According to RPA+rSE@PBEsol//r²SCAN+rVV10, AlCl₃ on an initially clean (100) surface of Si₀.₅Ge₀.₅ with tilted (buckled) dimers in a p(2×2) arrangement (molecular adsorption, coverage 0.82 nm⁻²) (remark: not checked against measurements; one random arrangement of the alloy; counts from the monomer, though the vapour can be largely dimers) has an adsorption energy, negative when adsorption is favourable of -2.03 eV.
At the HSE06 level, aluminum-site titanium in wurtzite AlN (P6₃mc, No. 186) (electrically neutral, paramagnetic with 1 unpaired e⁻) shows a d(Ti–N) for the 3 closest N atoms of 1.99 Å, a radial force constant kr between Ti and each of its 3 nearest N neighbours of 9.5 eV/Å², a Ti–N distance (4th nearest N atom) of 2.04 Å and a k_stretch(Ti–N) for the 4th nearest N of 7.4 eV/Å².
According to HSE06, the boron interstitial in cristobalite-like GeSe₂ (I4̄2d, No. 122) (using elemental reference phases for the atomic chemical potentials) (remark: a lower state may be missing; the guest may have taken a host atom's site; not checked against measurements) has a defect formation energy ΔHD,q (q = +2, EF = EV) of 0.30 eV and a defect formation energy ΔHD,q (q = +1, EF = EV) of 0.78 eV.
At the r²SCAN on HSE06 geometries level, a substitutional silver dopant in diamond cubic Si (charge 0, spin 1/2, about Cs symmetry, nucleus: Si with 3 Si at 2.32 to 2.35 Å and 1 Ag at 2.48 Å, 3.97 Å from the atom with the most spin) (remark: not the lowest state that a search found; not HSE06's ground state; may be spin-contaminated; sensitive to the k-mesh; rough, as it's sensitive to the k-mesh; the isotropic part lacks core polarization) shows a ²⁹Si isotropic hyperfine coupling constant of 136 MHz and a ²⁹Si dipolar hyperfine coupling T (A∥ = a_iso + 2T) of 35.7 MHz.
At the scalar-relativistic MP2 level, a single gas-phase pair of neutral Zr and Pt atoms (lowest electronic state found, head-on collision, vs. center-of-mass energy) (remark: not checked against measurements) shows a minimum internuclear distance at a collision energy of 300 eV of 0.954 Å.
At the HSE06 level, silicon-site cadmium in alpha-quartz SiO₂ (lowest-energy structure taken separately for each charge) (remark: the supercell may bias an open shell's anisotropy; not checked against measurements) shows a sensitivity of the defect formation energy to biaxial tensile strain in the (001) plane, charge state -1, electron chemical potential at the VBM of -121 meV/%, a strain sensitivity of the defect formation energy under [100] uniaxial tensile stress, signed minimum over orientations (q = -1, Fermi level at VBM) of -86 meV/% and a strain coefficient of the formation energy (tension positive) for uniaxial loading along [100] with free lateral relaxation, most positive over orientations, charge -1, Fermi level at EV of -3 meV/%.
According to rev-vdW-DF2, Ni/Si-terminated NiSi(111) with adsorbed CH₃CHCHN(CH₃)CH₃ (remark: this method missed its lab check) has a surface binding energy of the adsorbate, Eb (negative if bound) of -2.04 eV and an E_form (ref. CH₄(g), NH₃(g), H₂(g)) of 2.95 eV.
At the rev-vdW-DF2 level, the reaction RhF6(g) + 3 [AlH(CH3)2]2(g) → Rh(s) + 1/2 Al(CH3)3(g) + 5 Al(CH3)2F(g) + 1/2 Al(CH3)F2(g) + 3 H2(g) (remark: this method missed its lab check, putting depositions too far uphill) shows an electronic energy change of the reaction, ΔE of -13.90 eV, a reaction free energy at 200 °C with each gas at 1 bar of -17.88 eV, a reaction free energy at 300 °C with each gas at 1 bar of -18.66 eV and a reaction free energy at 400 °C with each gas at 1 bar of -19.44 eV.
At the r2SCAN level, an O atom (neighbours Ga at 1.82 Å (which has 3 O), Zn at 1.86 Å (3 O), In at 2.26 Å (5 O); 2.61 Å from the defect) at an O vacancy (charge +1; the missing O was bonded to 2 Ga and 2 Zn; nearest metals Ga at 1.7 Å, Ga at 1.9 Å, Zn at 2.5 Å, Zn at 3.3 Å and Zn at 3.7 Å) in InGaZnO₄ in a low-density amorphous state at 5.24 g/cm³ (remark: a learned potential made the glass; this form is never the stable one in HSE06) shows a s-orbital spin population in the atom's PAW sphere of 0.004 electrons and a p-projected spin density integrated over the atomic PAW sphere of 0.057 electrons.
According to optB88-vdW//rev-vdW-DF2, Co/Si-terminated CoSi₂(110) with adsorbed CH₃CCHCCH₃ (remark: the same calculation in rev-vdW-DF2 missed its lab check) has a formation energy relative to CH₄(g) and H₂(g) of 3.38 eV.
At the PBEsol on rescaled r²SCAN geometries level, an unsupported (100) film with a thickness of 1.1 nm, made of Mo (Im3̄m, No. 229) (7 atomic planes, ordered array of 10.1 F adatoms per nm² on the upper surface) (remark: this method missed its lab check on elements' work functions) shows a work function Φ averaged over both faces of 4.73 eV.
According to HSE06-D3(BJ)//r²SCAN+rVV10, HfCl4 adsorbed on a full inhibitor layer of ethanol (bound by EtOH + OH* → C2H5O* + H2O; 4.1 per nm²) on non-crystalline TiO₂ with 4.1 surface OH groups per square nanometer (1.46 nm² supercell) (remark: not checked against measurements; includes a rearrangement of the surface; one patch of a glass that a learned potential made) has an E_ads of the molecule (negative = bound) of -1.94 eV.
At the rev-vdW-DF2 level, adsorbed CNH on Si-terminated Mo₅Si₃(110) shows a smallest bond length between C of the adsorbate and Mo of the surface of 1.95 Å, a smallest bond length between N of the adsorbate and Mo of the surface of 2.27 Å, a d_C–N of the adsorbed species of 1.26 Å and a d_N–H of the adsorbed species of 1.02 Å.
At the r²SCAN-D4//ωB97X-D3(BJ) level, the gas-phase addition MoO2Cl2 + SiH4 → MoH(O)(SiH3O)Cl2 (remark: not checked against measurements) shows an enthalpy of activation at 298 K (singlet pathway, from separated reactants) of 78.2 kJ/mol.
According to ωB97X-D3(BJ), the gas-phase reaction Si(CH3)3(N(CH3)2) + Si(CH3)(OSiH3)3 → Si(CH3)4 + Si(OSiH3)3(N(CH3)2) (second reactant: a molecular model of a methyl; surface modeled: a low-k organosilicate) has a S(TS) − S(separated reactants) at 298 K and 1 bar on the singlet spin surface of -251.0 J/(mol K) and a ZPE correction to the singlet barrier height measured from the isolated reactants of 14.8 kJ/mol.
According to r²SCAN+rVV10, a gain peak (mostly the scissor of NH2 bonded to Si) in the infrared difference spectrum (after less before, reacting groups only, field normal to the surface, 20 cm-1 line width) of the step N-H* + MoF6 → N-MoF5* + HF on β-Si₃N₄(0001) surface terminated with 6.0 NH₂ and 6.0 NH per nm² (cell area 1.5 nm²) (remark: not checked against measurements; the product may have lower forms) has an IR intensity gain per cell, expressed as a single line of equal peak height of 120 km/mol.